According to transition-state theory on optB88-vdW//r2SCAN+rVV10 (no better than guessing on published processes), the initial uptake of MoO2Cl2 after the inhibitor pivalic acid (100 Pa; a full layer wherever it stays) on bare Mo(110) versus amorphous Si3N4 with 4.3 NH2 and 4.3 NH per nm² (precursor at 10 Pa) (remark: r2SCAN+rVV10 missed its lab check on sticking probabilities; first steps on ideal surfaces, not a film's selectivity; one patch of a glass that a learned potential made; the limits are for a further step that takes 1 s or no time; the slab has a lower form; this approach missed its lab check on selectivity; uptake on Si3N4 may be too low) has a lower limit of the common logarithm of the Mo(110)-to-Si<sub>3</sub>N<sub>4</sub> uptake-rate ratio at 250 °C of 18.7 and an orders of magnitude by which uptake on Mo(110) is faster than on Si<sub>3</sub>N<sub>4</sub> at 250 °C, upper limit of 34.9.